{"formula": "a (001) superlattice of perovskite BaTiO3 and BaSnO3", "case": "3 and 1 cation planes in turn, stress-free, space group Amm2, pseudocubic axes a ≤ b", "xc": "PBEsol on r2SCAN+rVV10 geometries", "remark": "not checked against measurements", "average Born effective charge of Ba along the a axis [e]": 2.81, "avg. Ba Born effective charge (BEC, bb component) [e]": 2.81, "Born effective charge along c averaged over all Ba ions [e]": 2.75, "average Born effective charge of Ti along the a axis [e]": 5.66, "avg. Ti Born effective charge (BEC, bb component) [e]": 5.66, "Born effective charge along c averaged over all Ti ions [e]": 6.24}